DFT results

revTPSS run on Ga1 In3 S6 (R3), -1.5% (0001) biaxial strain finished: hole eff. mass (directional harmonic avg.) = 0.628 m_0, strain energy per atom = 4.985 meV/atom, average of the two in-plane principal stresses (tension taken as positive) = -2.374 GPa
optB88-vdW run on Nb1 O5 Ta1 (Pm) (remark: doubtful) finished: hole eff. mass (directional harmonic avg.) = 2.210 m_0
DFT (PBEsol) run on Al2 As3 Ga1 In1 P1 (Pm), +1.5% (001) biaxial strain finished: hole eff. mass (directional harmonic avg.) = 0.150 m_0, strain energy per atom = 4.123 meV/atom
DFT-LDA run on Cs1 Li1 Nb1 O6 Ta1 (R3m) finished: hole eff. mass (directional harmonic avg.) = 1.623 m_0
DFT (PBEsol) run on Ge1 O8 Si1 Zr2 (Cm) (remark: doubtful) finished: hole eff. mass (directional harmonic avg.) = 8.631 m_0
DFT (r2SCAN) run on Mo3 S8 W1, two-dimensional (2D) nanosheet finished: hole eff. mass (directional harmonic avg.) = 2.528 m_0
r²SCAN+D3(BJ) run on CsKTeCl6 (F-43m), +4.5% biaxial strain in the (111) plane finished: hole eff. mass (directional harmonic avg.) = 2.540 m_0
DFT (PBE) run on Al2 N4 Sc1 Y1 (Pmm2), -1% (001) biaxial strain finished: hole eff. mass (directional harmonic avg.) = 0.427 m_0, strain energy per atom = 3.164 meV/atom, average of the two in-plane principal stresses (tension taken as positive) = -4.530 GPa